HSE06 gives NaYbSe2 (space group P63/mmc) a lattice constant a of 4.039 Å, a lattice constant c of 14.19 Å, a density of 5.863 g/cm³, a mean distance to the nearest neighbour of 2.874 Å and a mean distance from Na to its 6 nearest neighbours of 3.056 Å.
r2SCAN gives Y2MoO2 (space group I4/mmm) a shear modulus (Hill average) of 40.74 GPa, a Young's modulus (Hill average) of 104.9 GPa, an elastic constant C11 of 149.2 GPa, an elastic constant C12 of 82.13 GPa, an elastic constant C13 of 48.45 GPa and an elastic constant C33 of 106.7 GPa.
PBEsol predicts that CdN3TaZn (space group Cm, monoclinic) (2:2 superlattice) has a volume of 14 Å³ per atom.
rev-vdW-DF2 gives F2RbTl (space group Pmmn, orthorhombic) (2:2 superlattice) a formation energy of -2.2 eV per atom.
PBEsol gives Al4AsAu3Ba2 (space group P-4m2, tetragonal) a density of states within about 0.4 eV of the Fermi level of 0.517 states/eV per atom.
PBEsol gives HfO6Pb2Zr (space group Amm2, orthorhombic) (1:1 superlattice) a volume of 14 Å³ per atom.
LDA gives In4PtRh (space group P4/mmm, tetragonal) (1:1 superlattice) a density of states within about 0.4 eV of the Fermi level of 0.462 states/eV per atom.
PBEsol+DMFT predicts that CoNiAu2Cu2In2 (space group P-4m2) (1 + 1 superlattice) (remark: not the ground state) has a largest lasting moment of a d shell in the paramagnet of 0.791 μB, a largest instantaneous moment of a d shell of 1.542 μB and a mass enhancement of the quasiparticles of 1.911.